formula	case	method	remark	result
a-Si25.7Mg8.6B3O59.7N3.1	-	r2SCAN+rVV10	a learned potential made the glass; this method failed its lab check; its conductivities tend to be low	thermal conductivity at 100 K from Allen-Feldman theory 0.442 W/m-K; thermal conductivity at 150 K from Allen-Feldman theory 0.630 W/m-K; thermal conductivity at 200 K from Allen-Feldman theory 0.762 W/m-K; thermal conductivity at 250 K from Allen-Feldman theory 0.855 W/m-K; thermal conductivity at 400 K from Allen-Feldman theory 1.02 W/m-K; thermal conductivity at 500 K from Allen-Feldman theory 1.08 W/m-K
a-In26.4Hf11.3O62.3	-	r2SCAN+rVV10	a learned potential made the glass	mass density 7.610 g/cm³; E 110.347 GPa; average cation CN 5.749; average nearest-neighbor bond length 2.134 Å; ΔE_f -2.412 eV atom⁻¹
nickel-cobalt-iron-boron metallic glass (38 at.% Ni, 30 at.% Co, 20 at.% Fe and 12 at.% B)	-	r2SCAN meta-GGA	a learned potential made the glass; some cells are partly ordered; this method failed its lab check	vibrational thermal conductivity κ_vib (300 K) 0.98 W/m-K
a-Si21.7Ti8.5Al3.7O66	-	r2SCAN meta-GGA	a learned potential made the glass	dielectric constant κ (static) 5.593
a-Si2N2O	electrons trapped by the film itself, mean over sites	r2SCAN meta-GGA	the same calculation in HSE06 failed its lab check in oxides; a learned potential made the glass	acceptor ionization energy (0/-) 3.01 eV; trap level E_t − E_v (-/2-) 2.64 eV; trap level E_t − E_v (0/2-) 2.83 eV
magnesium-copper-gold metallic glass (70 at.% Mg, 28.5 at.% Cu and 1.5 at.% Au)	-	r2SCAN meta-GGA	a learned potential made the glass; this method failed its lab check	thermal conductivity at 600 K 24.4 W/m-K
a-Si17.9Y13.5La5.1O63.6	-	r2SCAN meta-GGA	a learned potential made the glass	formation energy E_f -3.382 eV atom⁻¹
a-SrTiO3	tungsten incorporated on the titanium site (W_Ti), mean over sites	r2SCAN meta-GGA	the same calculation in HSE06 failed its lab check; a learned potential made the glass	trap level E_t − E_v (2+/+) 2.59 eV; trap level E_t − E_v (+/0) 2.96 eV; acceptor ionization energy (0/-) 3.36 eV
amorphous antimony-tellurium-selenium-sulfur (24 at.% Sb, 26 at.% Te, 22 at.% Se and 28 at.% S)	-	r2SCAN+rVV10	a learned potential made the glass	static dielectric constant κ 33.9
a-Si18.6Ge11.2Ca5.3O64.9	-	r2SCAN with HSE06's shift	a learned potential made the glass	calculated E_Tauc 5.547 eV; refractive index at 633 nm 1.570
a-Al31.6Y8.4O60	-	r2SCAN+rVV10	a learned potential made the glass; this method failed its lab check; its conductivities tend to be low	thermal conductivity at 600 K from Allen-Feldman theory 1.47 W/m-K
a-Si26B13Al2.9O22N36	-	r2SCAN+rVV10	a learned potential made the glass	longitudinal wave velocity 8.30 km s⁻¹; transverse acoustic velocity 4.77 km s⁻¹
amorphous Si75Y25 oxynitride with 40% N	-	r2SCAN+rVV10	a learned potential made the glass; this method failed its lab check; its conductivities tend to be low	thermal conductivity at 100 K from Allen-Feldman theory 0.384 W/m-K; thermal conductivity at 150 K from Allen-Feldman theory 0.555 W/m-K; thermal conductivity at 200 K from Allen-Feldman theory 0.681 W/m-K; thermal conductivity at 250 K from Allen-Feldman theory 0.775 W/m-K; thermal conductivity at 400 K from Allen-Feldman theory 0.941 W/m-K; thermal conductivity at 500 K from Allen-Feldman theory 1.00 W/m-K
amorphous germanium-tellurium-selenium (5 at.% Ge, 81 at.% Te and 14 at.% Se)	-	r2SCAN+rVV10	a learned potential made the glass; this method failed its lab check; its conductivities tend to be low	thermal conductivity at 100 K from Allen-Feldman theory 0.132 W/m-K; thermal conductivity at 150 K from Allen-Feldman theory 0.136 W/m-K; thermal conductivity at 200 K from Allen-Feldman theory 0.138 W/m-K; thermal conductivity at 250 K from Allen-Feldman theory 0.139 W/m-K; thermal conductivity at 400 K from Allen-Feldman theory 0.140 W/m-K; thermal conductivity at 500 K from Allen-Feldman theory 0.140 W/m-K
an amorphous solid of 34.0% N, 66.0% Si by atoms, at 3.3 g/cm³	-	r2SCAN+rVV10	a learned potential made the glass; the glass is under strong stress; this method failed its lab check; its conductivities tend to be low	thermal conductivity at 600 K from Allen-Feldman theory 1.21 W/m-K
a-Ta16Si13.2Mg6.4O47.7N16.7	-	a learned potential	-	mass density 5.303 g/cm³; atomic density (N) 72.234 atoms/nm³; average cation coordination 4.742